* NaAg2EuF8 in I422: r2SCAN computed energy gap 0.8 eV
* trigonal FeK₂S₂F in P-3m1: HSE06 computed energy gap 2.0 eV
* monoclinic NiCrP₂O₈ in P2₁/m: HSE06 computed energy gap 1.7 eV
* tetragonal OsBa₃O₇ in P4/mbm: HSE06 computed energy gap 1.1 eV
* rosenhahnite (Ca₃Si₃O₁₀H₂): HSE06 computed energy gap 6.6 eV
* orthorhombic FeLuRbO₃ in Cmcm: HSE06 computed energy gap 2.4 eV
* rhombohedral Cr₈MnZn₃Se₁₆ in R3m: HSE06 computed energy gap 1.3 eV
* trigonal MoPaSrO₆ in P-31c: r2SCAN computed energy gap 0.3 eV
* 6H-CrBaO₃: HSE06 computed energy gap 0.0 eV
* tetragonal AlPtLaGe₂ in I4mm: HSE06 computed energy gap 0.0 eV
* BaCaMn2O5 in P4/mmm: HSE06 computed energy gap 3.0 eV
* Mg3Rh in P63cm: r2SCAN computed energy gap 0.0 eV